Computed values

formula & symmetry & theory & birefringence n$_{∥}$ − n$_{⊥}$ relative to the optic axis \\
\hline
LiVRhTl & F-43m & EV93 & 0.000 \\
MgPb$_{3}$Se$_{4}$ (magnesium lead selenide) & P$\bar{4}$3m & PBEsol & 0.000 \\